DFT results

We ran GGA-PBEsol on a neutral carbon interstitial in fluorite-type nickel disilicide (24-atom simulation cell) and found that its displacement d_max of the most displaced host atom is 0.456 angstrom.
We ran LDA on the TiZrSi4(010) surface [Amm2, No. 38] (d_slab = 3.6 Å) (remark: doubtful: it includes the strain energy of another functional's geometry) and found that its specific surface energy is 2.4 J/m^2.
When the Y3C2Br(11-20) surface [P-3m1, No. 164] (d_slab = 5.4 Å) is calculated with LDA, the calculated VBM–CBM gap is 0.0 eV.
We ran PET-MAD-S 1.6 (machine-learned potential) on CuAu-ordered Ga2AsP and found that its Debye temperature (elastic) is 363.9 K.